{"compound": "conversion of cyclo[CH(SiH3)CHCHCHCH]* to cyclo[CH(SiH2)CHCHCHCH]* + H* over Si-terminated t-MoSi2(112) (t = tetragonal)", "method": "harmonic transition-state theory on rev-vdW-DF2", "remark": "this method missed its lab check on barriers", "log10(k1/s⁻¹), forward step, T = 200 °C": 0.1, "log10(k1/s⁻¹), forward step, T = 300 °C": 2.1, "log10(k1/s⁻¹), forward step, T = 400 °C": 3.5, "log10 γ at 300 °C, γ = reaction probability per gas-surface collision": -1.9}
{"compound": "CH3CHCH2N(CH3)CH3* dissociation to CH3CCH2N(CH3)CH3* + H* on the NiSi(111) surface exposing both Ni and Si", "method": "harmonic transition-state theory on rev-vdW-DF2", "remark": "this method missed its lab check on barriers", "log10(k1/s⁻¹), forward step, T = 200 °C": 1.1, "log10(k1/s⁻¹), forward step, T = 300 °C": 3.2, "log10(k1/s⁻¹), forward step, T = 400 °C": 4.6, "log10(k_rev/s⁻¹) at 300 °C, per site at unit coverages": 1.6}
{"compound": "Al(acac)I2* → AlI2* + acac* on the Al/Sc-terminated Al3Sc(111) surface", "system": "acac: acetylacetonate", "method": "harmonic transition-state theory on RPBE//rev-vdW-DF2", "log10(k1/s⁻¹), forward step, T = 200 °C": 8.5, "log10(k1/s⁻¹), forward step, T = 300 °C": 9.4, "log10(k1/s⁻¹), forward step, T = 400 °C": 10.1, "log10(k_rev/s⁻¹) at 300 °C, per site at unit coverages": 7.9, "log10 γ at 300 °C, γ = reaction probability per gas-surface collision": -9.7}
{"compound": "AlClI* dissociation to AlCl* + I* on the CoAl(110) surface exposing both Al and Co", "method": "harmonic transition-state theory on rev-vdW-DF2", "remark": "this method missed its lab check on barriers; a bond is so stretched that an adsorbate may be little more than its pieces", "log10(k1/s⁻¹), forward step, T = 200 °C": 10.7, "log10(k1/s⁻¹), forward step, T = 300 °C": 11.0, "log10(k1/s⁻¹), forward step, T = 400 °C": 11.3}
{"compound": "reaction NbCp(CO)4* → Nb(CO)4* + (Cp)* on Si-terminated NbSi2(10-12)", "method": "harmonic transition-state theory on rev-vdW-DF2", "remark": "this method missed its lab check on barriers; the barrier may be far too high, as the path may not begin at the reactant's lowest pose", "log10(k1/s⁻¹), forward step, T = 200 °C": 1.5, "log10(k1/s⁻¹), forward step, T = 300 °C": 3.6, "log10(k1/s⁻¹), forward step, T = 400 °C": 5.0, "log10 γ at 300 °C, γ = reaction probability per gas-surface collision": -2.3}
{"compound": "SiBrCl2(a) → SiCl2(a) + Br(a) on the Si-terminated (110) face of Mo5Si3", "method": "harmonic transition-state theory on optB88-vdW//rev-vdW-DF2", "remark": "the same calculation in rev-vdW-DF2 missed its lab check on barriers", "log10(k1/s⁻¹), forward step, T = 200 °C": 10.6, "log10(k1/s⁻¹), forward step, T = 300 °C": 11.0, "log10(k1/s⁻¹), forward step, T = 400 °C": 11.2, "log10(k_rev/s⁻¹) at 300 °C, per site at unit coverages": 2.0}
{"compound": "reaction CoCp(CO)2* → CoCp(CO)* + CO* on Si-terminated CoSi2(111)", "method": "harmonic transition-state theory on RPBE//rev-vdW-DF2", "log10(k1/s⁻¹), forward step, T = 200 °C": 2.2, "log10(k1/s⁻¹), forward step, T = 300 °C": 4.1, "log10(k1/s⁻¹), forward step, T = 400 °C": 5.4, "log10(k_rev/s⁻¹) at 300 °C, per site at unit coverages": -4.4, "log10 γ at 300 °C, γ = reaction probability per gas-surface collision": -15.3}
{"compound": "Mo(CH2CCH2)* → Mo* + CH2CCH2* on the Mo(111) surface", "method": "harmonic transition-state theory on r2SCAN+rVV10//rev-vdW-DF2", "remark": "the same calculation in rev-vdW-DF2 missed its lab check on barriers; the saddle has no imaginary mode on a rigid slab", "log10(k1/s⁻¹), forward step, T = 200 °C": 4.8, "log10(k1/s⁻¹), forward step, T = 300 °C": 6.3, "log10(k1/s⁻¹), forward step, T = 400 °C": 7.4, "log10(k_rev/s⁻¹) at 300 °C, per site at unit coverages": 8.7}
{"compound": "reaction Al(C2H5)2(Cp)* → Al(C2H5)(Cp)* + C2H5* on Al-terminated RuAl(100)", "method": "harmonic transition-state theory on r2SCAN+rVV10//rev-vdW-DF2", "remark": "the same calculation in rev-vdW-DF2 missed its lab check on barriers", "log10(k1/s⁻¹), forward step, T = 200 °C": 4.1, "log10(k1/s⁻¹), forward step, T = 300 °C": 5.7, "log10(k1/s⁻¹), forward step, T = 400 °C": 6.8, "log10(k_rev/s⁻¹) at 300 °C, per site at unit coverages": 6.4, "log10 γ at 300 °C, γ = reaction probability per gas-surface collision": 0.0}
{"compound": "reaction TiI4* + Si* → TiI3* + SiI* on Si/Ti-terminated C54-TiSi2(131) (axes a < b < c)", "method": "harmonic transition-state theory on RPBE//rev-vdW-DF2", "remark": "close to its periodic image, so may depend on the cell's size", "log10 of the forward reaction rate per site in s⁻¹ at unit coverages and 200 °C": 1.2, "log10 of the forward reaction rate per site in s⁻¹ at unit coverages and 300 °C": 3.1, "log10 of the forward reaction rate per site in s⁻¹ at unit coverages and 400 °C": 4.5}
{"compound": "the reaction HCOOH* → COOH* + H* on Ru(0001) precovered with 1.3 PhEt per nm²", "system": "1.59 nm² cell, PhEt: ethylbenzene", "method": "harmonic transition-state theory on optB88-vdW//rev-vdW-DF2", "remark": "the same calculation in rev-vdW-DF2 missed its lab check on clean surfaces' barriers", "log10(k1/s⁻¹), forward step, T = 200 °C": 9.6, "log10(k1/s⁻¹), forward step, T = 300 °C": 10.1, "log10(k1/s⁻¹), forward step, T = 400 °C": 10.4, "log10(k_rev/s⁻¹) at 300 °C, per site at unit coverages": 1.3}
{"compound": "CHCHC(a) → CCHC(a) + H(a) on the Al-terminated (110) face of Al3Ta", "method": "harmonic transition-state theory on r2SCAN+rVV10//rev-vdW-DF2", "remark": "the same calculation in rev-vdW-DF2 missed its lab check on barriers; a much lower path may exist", "log10(k1/s⁻¹), forward step, T = 200 °C": -0.4, "log10(k1/s⁻¹), forward step, T = 300 °C": 2.0, "log10(k1/s⁻¹), forward step, T = 400 °C": 3.7, "log10(k_rev/s⁻¹) at 300 °C, per site at unit coverages": 6.9}
{"compound": "dissociation of cyclic CH(SiH2)CHCHCHCH* into (Cp)* + SiH2* on Si-terminated TaSi2(10-12)", "method": "harmonic transition-state theory on rev-vdW-DF2", "remark": "this method missed its lab check on barriers", "log10(k1/s⁻¹), forward step, T = 200 °C": 3.6, "log10(k1/s⁻¹), forward step, T = 300 °C": 5.5, "log10(k1/s⁻¹), forward step, T = 400 °C": 6.8, "log10(k_rev/s⁻¹) at 300 °C, per site at unit coverages": 7.1}
{"compound": "elementary step CH3C(O)CHCHCHCH* + O* → CH2C(O)CHCHCHCH* + OH* on Ir(211)", "method": "harmonic transition-state theory on RPBE//rev-vdW-DF2", "remark": "the barrier may be too low, as DFT didn't follow the whole path", "log10 of the forward reaction rate per site in s⁻¹ at unit coverages and 200 °C": -1.2, "log10 of the forward reaction rate per site in s⁻¹ at unit coverages and 300 °C": 1.2, "log10 of the forward reaction rate per site in s⁻¹ at unit coverages and 400 °C": 2.8, "log10(k_rev/s⁻¹) at 300 °C, per site at unit coverages": 0.5}
{"compound": "NiHCl(ads) → NiCl(ads) + H(ads) on the Ni(111) surface", "method": "harmonic transition-state theory on RPBE//rev-vdW-DF2", "log10(k1/s⁻¹), forward step, T = 200 °C": 10.9, "log10(k1/s⁻¹), forward step, T = 300 °C": 11.3, "log10(k1/s⁻¹), forward step, T = 400 °C": 11.6, "log10(k_rev/s⁻¹) at 300 °C, per site at unit coverages": 12.5}
{"compound": "elementary step SiClCH3* → CH3* + SiCl* on CoSi(100) with mixed Co/Si termination", "method": "harmonic transition-state theory on r2SCAN+rVV10//rev-vdW-DF2", "remark": "the same calculation in rev-vdW-DF2 missed its lab check on barriers; the slab's lower magnetic state isn't used", "log10(k1/s⁻¹), forward step, T = 200 °C": 1.9, "log10(k1/s⁻¹), forward step, T = 300 °C": 3.8, "log10(k1/s⁻¹), forward step, T = 400 °C": 5.2, "log10(k_rev/s⁻¹) at 300 °C, per site at unit coverages": 6.9}
{"compound": "CH3N(CH3)CH2CHN(CH3)CH3_ad → CH3N(CH3)CHCHN(CH3)CH3_ad + H_ad on δ-Ni2Si (100) (Ni-terminated, axes b < a < c)", "method": "harmonic transition-state theory on RPBE//rev-vdW-DF2", "log10(k1/s⁻¹), forward step, T = 200 °C": 5.9, "log10(k1/s⁻¹), forward step, T = 300 °C": 7.3, "log10(k1/s⁻¹), forward step, T = 400 °C": 8.3, "log10(k_rev/s⁻¹) at 300 °C, per site at unit coverages": 6.1}
{"compound": "dissociation step Mo(NH3)(CO)3(ad) → Mo(CO)3(ad) + NH3(ad) on β-Mo2N(001) with mixed Mo/N termination", "method": "harmonic transition-state theory on r2SCAN+rVV10//rev-vdW-DF2", "remark": "the same calculation in rev-vdW-DF2 missed its lab check on barriers", "log10(k1/s⁻¹), forward step, T = 200 °C": 4.2, "log10(k1/s⁻¹), forward step, T = 300 °C": 6.0, "log10(k1/s⁻¹), forward step, T = 400 °C": 7.2}
{"compound": "Al(CH3)Cl(ads) → Al(CH3)(ads) + Cl(ads) on the Rh(111) surface", "method": "harmonic transition-state theory on rev-vdW-DF2", "remark": "this method missed its lab check on barriers; the saddle is mainly another motion than the bond's breaking", "log10(k1/s⁻¹), forward step, T = 200 °C": 10.9, "log10(k1/s⁻¹), forward step, T = 300 °C": 11.2, "log10(k1/s⁻¹), forward step, T = 400 °C": 11.3, "log10(k_rev/s⁻¹) at 300 °C, per site at unit coverages": 9.7}
{"compound": "the reaction SiHCl2* → SiCl2* + H* on Si-terminated tetragonal WSi2(112)", "method": "harmonic transition-state theory on optB88-vdW//rev-vdW-DF2", "remark": "the same calculation in rev-vdW-DF2 missed its lab check on barriers", "log10(k1/s⁻¹), forward step, T = 200 °C": 6.1, "log10(k1/s⁻¹), forward step, T = 300 °C": 7.1, "log10(k1/s⁻¹), forward step, T = 400 °C": 7.9, "log10(k_rev/s⁻¹) at 300 °C, per site at unit coverages": 5.2}
{"compound": "surface reaction Al(CH3CH(CH2)CH3)3Cl(ads) → Al(CH3CH(CH2)CH3)3(ads) + Cl(ads) on aluminum-terminated γ-TiAl(110)", "method": "harmonic transition-state theory on RPBE//rev-vdW-DF2", "log10(k1/s⁻¹), forward step, T = 200 °C": 5.7, "log10(k1/s⁻¹), forward step, T = 300 °C": 7.1, "log10(k1/s⁻¹), forward step, T = 400 °C": 8.1, "log10(k_rev/s⁻¹) at 300 °C, per site at unit coverages": 10.7}
{"compound": "reaction Cu(acac)2* → Cu(CH3C(O)CHC(CH2)O)(acac)* + H* on Al-terminated θ-CuAl2(001) precovered with 5.5 CH3 per nm²", "system": "1.83 nm² cell, acac: acetylacetonate", "method": "harmonic transition-state theory on RPBE//rev-vdW-DF2", "remark": "a bond is so stretched that an adsorbate may be little more than its pieces; the layer rearranges into a higher form than its reference, and a lower one may exist; the surface itself rearranges; may be too fast, as any rise to the separated fragments isn't counted; the reactant is unbound in this method, so this means little", "log10(k1/s⁻¹), forward step, T = 200 °C": 2.4, "log10(k1/s⁻¹), forward step, T = 300 °C": 4.2, "log10(k1/s⁻¹), forward step, T = 400 °C": 5.5}
{"compound": "CH3CHO(ads) → CH3CO(ads) + H(ads) on the Cu(111) surface", "method": "harmonic transition-state theory on RPBE//rev-vdW-DF2", "remark": "the reactant is unbound in this method, so this means little", "log10(k1/s⁻¹), forward step, T = 200 °C": 1.8, "log10(k1/s⁻¹), forward step, T = 300 °C": 3.6, "log10(k1/s⁻¹), forward step, T = 400 °C": 4.9}
{"compound": "SiH3CH2CHCH2(a) → SiH2CH2CHCH2(a) + H(a) on the Si-terminated (111) face of NiSi2", "method": "harmonic transition-state theory on r2SCAN+rVV10//rev-vdW-DF2", "remark": "the same calculation in rev-vdW-DF2 missed its lab check on barriers", "log10(k1/s⁻¹), forward step, T = 200 °C": 5.5, "log10(k1/s⁻¹), forward step, T = 300 °C": 6.6, "log10(k1/s⁻¹), forward step, T = 400 °C": 7.4, "log10(k_rev/s⁻¹) at 300 °C, per site at unit coverages": 0.0, "log10 γ at 300 °C, γ = reaction probability per gas-surface collision": -1.4}